CaSnIrO<sub>6</sub> in P-31c, no. 163 by DFT-r2SCAN => hole effective mass m<sub>h</sub>* in the (001) plane 2.4 mₑ, m<sub>h</sub>* along c 10 mₑ